First-principles data

Nb(110) slab with a single Pd-for-Nb substitution at 4.6 Å depth
functional: rev-vdW-DF2
height of Pd above the clean surface's top atoms: -4.59 Å
displacement of Pd from the lattice site: 0.01 Å
distance from Pd to the nearest Nb: 2.85 Å
Bader charge of Pd: -1.22 e
largest displacement of a host atom: 0.05 Å

NbSi2(10-12) slab with one Pd atom substituted at the Nb site 4.1 Å below its Si-terminated surface
functional: rev-vdW-DF2
height of Pd above the clean surface's top atoms: -4.19 Å
displacement of Pd from the lattice site: 0.08 Å
distance from Pd to the nearest Si: 2.63 Å
Bader charge of Pd: -0.56 e
largest displacement of a host atom: 0.18 Å

Mo(100) slab with a single Pd-for-Mo substitution at 3.0 Å depth
functional: rev-vdW-DF2
height of Pd above the clean surface's top atoms: -3.05 Å
displacement of Pd from the lattice site: 0.03 Å
distance from Pd to the nearest Mo: 2.74 Å
Bader charge of Pd: -0.77 e
largest displacement of a host atom: 0.21 Å